DFT (r2SCAN) predicts that La2Ir5Cu5 (Pmmm, no. 47) has a states at the Fermi level per eV per atom of its element (La 5d) of 0.18, a states at the Fermi level per eV per atom of its element (La 4f) of 0.045, a states at the Fermi level per eV per atom of its element (Ir 5d) of 0.89 and a states at the Fermi level per eV per atom of its element (Cu 3d) of 0.19.
DFT (r2SCAN) gives ZrCoGa2 (Cmcm, no. 63) (remark: metallic, and in good metals electrons carry most of the heat) a bulk over shear modulus of 1.94, a longitudinal sound speed of 5.64 km/s, a transverse sound speed of 3.12 km/s, a mean sound speed of 3.48 km/s, a Debye temperature of 418 K and a minimum lattice thermal conductivity of 1.1 W/(m K).
DFT (r2SCAN) predicts that Hf6RuBi2 (P-62m, no. 189) has an electrons per atom (filled shells, Hf 5d) of 3.1, a band centre from the Fermi level (filled shells, Hf 5d) of -1.95 eV, an electrons per atom (filled shells, Ru 4d) of 7.3, a band centre from the Fermi level (filled shells, Ru 4d) of -2.79 eV, an electrons per atom (filled shells, Bi 6s) of 1.5 and a band centre from the Fermi level (filled shells, Bi 6s) of -12.04 eV.
DFT (r2SCAN) predicts that Ca2Mg12Al7 (P-3) has an electrons per atom (filled shells, Al 3p) of 3.4 and a band centre from the Fermi level (filled shells, Al 3p) of -2.31 eV.
hybrid DFT (HSE06) gives CH5MnO4P (Pnma) a theoretical band gap of 5.14 eV.
DFT (r2SCAN) gives CrRuPt2 (P4/mmm, no. 123) a states at Fermi level with spin-orbit coupling of 1.01 per eV per atom and a cohesive energy with spin-orbit coupling of 5.15 eV/atom.
DFT (r2SCAN) predicts that NiAs-type PtSb has an interband ε2 (3 eV) of 7.7 and an interband ε2 (5 eV) of 8.2.
r²SCAN+rVV10 gives K3Tl2US6 (P-1, no. 2) a formation energy of -1.16 eV/atom.